Q: What does HSE06 give for a neutral N interstitial in tetragonal Pt₁₄MoNb (space group P4/mmm, tetragonal) (32-atom cell)?
A: The density of states within about 0.4 eV of the Fermi level is 0.556 states/eV per atom.

Task: estimate the r²SCAN result for a neutral Pd-on-Al antisite in Zr2Pd2Cu2GaAl (space group P-4m2) (32-atom cell).
Answer: density of states within about 0.4 eV of the Fermi level 0.459 states/eV per atom

Task: estimate the optPBE-vdW result for a Sn-for-In substitution in cubic In₂Zn (space group Fm3̄m, cubic) (1 in 16) (remark: doubtful).
Answer: density of states within about 0.4 eV of the Fermi level 0.330 states/eV per atom

Q: What does vdW-DF2 give for a neutral H interstitial in tetragonal AlZnY₂ (space group P4/mmm, tetragonal) (32-atom cell)?
A: The density of states within about 0.4 eV of the Fermi level is 0.622 states/eV per atom.

Task: estimate the PBEsol result for orthorhombic WMo₃Si₄Ge₄ (space group Immm, orthorhombic).
Answer: density of states within about 0.4 eV of the Fermi level 0.185 states/eV per atom and energy of mixing from MoSiGe and WSiGe in the Cmmm structure 0.344 meV/atom

Task: estimate the PBEsol result for a Bi-for-As substitution in trigonal Mn₂CaAs₂ (space group P3̄m1, trigonal) (1 in 12).
Answer: density of states within about 0.4 eV of the Fermi level 0.487 states/eV per atom, net spin moment of the cell 0.059 μB and largest spin moment on one atom 3.541 μB

Task: estimate the MS2 result for hexagonal NbB₂ (space group P6₃/mmc, hexagonal).
Answer: density of states within about 0.4 eV of the Fermi level 0.116 states/eV per atom

Task: estimate the HSE06 result for a neutral Fe-on-Ga antisite defect (next to 4 Fe and 8 Rh) in tetragonal Ga₂AuRh₄Fe (space group P4/mmm, tetragonal) (32-atom cell).
Answer: density of states within about 0.4 eV of the Fermi level 0.347 states/eV per atom, spin polarisation near the Fermi level -27.76 %, net spin moment of the cell 26.6 μB and largest spin moment on one atom 3.650 μB

Task: estimate the sX-LDA result for Hf substituting for Y in Mg5La2Y (space group C2/m) (1 in 4).
Answer: density of states within about 0.4 eV of the Fermi level 0.764 states/eV per atom

Task: estimate the WC result for Na substituting for Pt in PtCu3 (space group Pm-3m) (25% Na).
Answer: density of states within about 0.4 eV of the Fermi level 0.356 states/eV per atom

Q: What does HSE06 give for an Au-for-Ni substitution in rhombohedral NiIr (space group R3̄m, rhombohedral) (1 in 16)?
A: The density of states within about 0.4 eV of the Fermi level is 0.804 states/eV per atom.

Q: What does N12 give for a Ge-for-As substitution (5-fold site) in orthorhombic Ag₄Ba₂SbAs₃ (space group C222, orthorhombic) (1 in 9)?
A: The density of states within about 0.4 eV of the Fermi level is 0.341 states/eV per atom.